Simulation summary

Within r2SCAN, Ag2CdGeSe2Te2 in C2 (+1% uniaxial strain along [010]) is found to have a strain-induced change in total energy of 0.223 meV/atom and a uniaxial stress (+ tensile, − compressive) of 0.249 GPa.

Within GAM, Cd2Sn2AsSb3 in C2 (+3% uniaxial strain along [100]) is found to have a strain-induced change in total energy of 3.751 meV/atom and a uniaxial stress (+ tensile, − compressive) of 1.178 GPa.

SnSb2Te4 in R-3m (+1.2% biaxial strain in the (0001) plane) was studied in LDA, where its strain-induced change in total energy equals 2.106 meV/atom and its mean in-plane stress (negative in compression) equals 0.880 GPa.

Within SCAN+rVV10, Bi2O2Se in I4/mmm (+1.5% biaxial strain in the (110) plane) is found to have a strain-induced change in total energy of 3.934 meV/atom and a mean in-plane stress (negative in compression) of 2.438 GPa.

InGa2BAs4 in R3m (-2.4% biaxial strain in the (0001) plane, other dimensions held) was studied in HSE06, where its strain-induced change in total energy equals 14.36 meV/atom and its mean in-plane stress (negative in compression) equals -4.621 GPa.

Within PET-OMat-S (machine-learned potential), ScRhPt2 in P4/mmm (-1% uniaxial strain along [100]) is found to have a strain-induced change in total energy of 0.906 meV/atom and a uniaxial stress (+ tensile, − compressive) of -1.824 GPa.

Pb3Sn3Se2Te4 in C2/m (-3% biaxial strain in the (010) plane) was studied in SevenNet-0 (machine-learned potential), where its strain-induced change in total energy equals 13.10 meV/atom and its mean in-plane stress (negative in compression) equals -2.213 GPa.

CsKBe2Br6 in Cm (+1.5% biaxial strain in the (100) plane) was studied in mBEEF, where its strain-induced change in total energy equals 1.264 meV/atom and its mean in-plane stress (negative in compression) equals 0.467 GPa.

Within r²SCAN+D3(BJ), HfW2O8 in P-3m1 (-1.6% biaxial strain in the (0001) plane) is found to have a strain-induced change in total energy of 3.070 meV/atom and a mean in-plane stress (negative in compression) of -1.935 GPa.

Sc2AlN3 in C2/m (+0.75% shear strain between [010] and [100]) was studied in r²SCAN+rVV10, where its strain-induced change in total energy equals 0.264 meV/atom and its shearing stress equals 1.088 GPa.

Within r2SCAN, Al4N3P in P-43m (+2.25% biaxial strain in the (001) plane) is found to have a strain-induced change in total energy of 9.016 meV/atom and a mean in-plane stress (negative in compression) of 5.052 GPa.

Within TM, MgAlIn2 in I-4m2 (+1.5% biaxial strain in the (001) plane) (remark: doubtful) is found to have a strain-induced change in total energy of 1.925 meV/atom.

Within Tersoff (force field), SiGe in P3m1 (+3% biaxial strain in the (0001) plane) is found to have a strain-induced change in total energy of 22.74 meV/atom and a mean in-plane stress (negative in compression) of 5.444 GPa.

Within HSEsol+SOC, InSnSb in P6_3mc (-1.2% uniaxial strain along [0001]) is found to have a strain-induced change in total energy of 0.938 meV/atom and a uniaxial stress (+ tensile, − compressive) of -0.720 GPa.

InAl3P2As2 in P-4m2 (+1% uniaxial strain along [110]) was studied in GFN1-xTB (tight binding), where its strain-induced change in total energy equals 0.331 meV/atom and its uniaxial stress (+ tensile, − compressive) equals 0.492 GPa.

Within PET-OMAD-S (machine-learned potential), Hg4Zn2S3Se3 in P3m1 (-2.25% biaxial strain in the (0001) plane, other dimensions held) is found to have a strain-induced change in total energy of 9.964 meV/atom and a mean in-plane stress (negative in compression) of -3.002 GPa.